First-principles data

MgZnSe<sub>2</sub> in P-4m2, no. 115, Sb<sub>Mg</sub> defect, ordered alloy / r2SCAN+rVV10 / local moment on the Sb atom (charge 0, in its PAW sphere): 0.30 μB